formula & space group & case & method & result \\
\hline
GaPtSc$_2$ & P4/mmm & - & r²SCAN & density of states within about 0.2 eV of the Fermi level 0.404 states/eV per atom; mean Fermi velocity 5.591 10⁵ m/s; Poisson's ratio (Hill average) 0.315; longitudinal speed of sound in a polycrystal 4.617 km/s; transverse speed of sound in a polycrystal 2.400 km/s; elastic Debye temperature 303.7 K \\
Cu$_3$Ag$_7$ & C2/m & at 12 GPa & HSE06 & density of states within about 0.2 eV of the Fermi level 0.216 states/eV per atom \\